compound  method  remark  reaction energy for separately adsorbed reactants and products [eV]
MoOCl3(ads) → MoCl3(ads) + O(ads) on hexagonal MoSi2(10-11) (Si termination)  optB88-vdW//rev-vdW-DF2  this method puts whole depositions too far uphill; the surface itself rearranges  -0.14